compound & space group & method & shear modulus of elasticity [GPa] & modulus of elasticity in tension [GPa] \\
\hline
Ti2HfMgC2 & P6_3/mmc, No. 194 & r2SCAN & 67.4 & 171 \\
Bi2PbAg2Sr2Ba2Te6 & R-3m, No. 166 & r2SCAN+rVV10 & 15 & 40 \\